compound	case	theory	remark	binding energy E_b of the carbon 1s level with respect to the vacuum level of the surface without adsorbates (calibrated to one measured line) [eV]
amorphous SiO2 surface at a coverage of 4.1 OH per nm²	C atom (in C8H25N4Sn; bonded to 3 H and N; one of 8 alike) of reacted Sn(NMe2)4 (turned into C8H25N4Sn (with H from the slab, on O)), adsorption density 0.69 nm⁻²	HSE06 ΔSCF on r2SCAN+rVV10 geometries	its lab check passed, but had no case like this; one small patch, and a learned potential made the glass; the surface is metastable, as it has a lower form; other products may be lower	291.27